Calculated properties

We ran GFN1-xTB (tight binding) on Ge2Si (C2221, #20) and found that its ΔE_mix vs. P43212 Ge and P43212 Si is -43.76 meV/atom.
We ran PET-OMat-S (machine-learned potential) on ordered Si0.5Ge0.5 (P21, #4) and found that its ΔE_mix vs. P43212 Ge and P43212 Si is 38.60 meV/atom.